Within r2SCAN+rVV10, CuFeBr2I2 [P1, No. 1] (biaxially strained by -2% in the (010) plane) is found to have a max. atomic spin moment m_s of 3.706 μ_B, an E_strain of 2.442 meV atom⁻¹ and a direction-averaged in-plane stress σ_ip (positive for tension) of -0.638 GPa.
SrNiO2 [Cmcm, No. 63] (fixed SrZnO2 cell) was studied in HSE06 hybrid DFT, where its max. atomic spin moment m_s equals 1.707 μ_B.
Within r2SCAN meta-GGA, MoTlOCl4 [C2, No. 5] (+3% [001] uniaxial strain, lateral dimensions fixed) is found to have a max. atomic spin moment m_s of 0.855 μ_B.
LiUO3 [R-3c, No. 167] was studied in GGA-PBEsol (remark: doubtful), where its max. atomic spin moment m_s equals 0.847 μ_B.
Within HSE06 hybrid DFT, Rb5RhSeO2 [P4/mmm, No. 123] is found to have a max. atomic spin moment m_s of 1.477 μ_B.
TiZrVS6 [P3m1] (on the lattice of HfZrVS6) was studied in DFT-LDA, where its max. atomic spin moment m_s equals 1.052 μ_B.
Within HSE06 hybrid DFT, CsMnOSe [P4/nmm] (remark: not the ground state) is found to have a max. atomic spin moment m_s of 4.373 μ_B.
MnRh3Ga2 [P-3m1] (spins up-up-down-down) was studied in GGA-PBEsol, where its max. atomic spin moment m_s equals 3.574 μ_B and its electronic DOS in a window of about ±0.4 eV centered on the Fermi energy equals 0.390 states/eV per atom.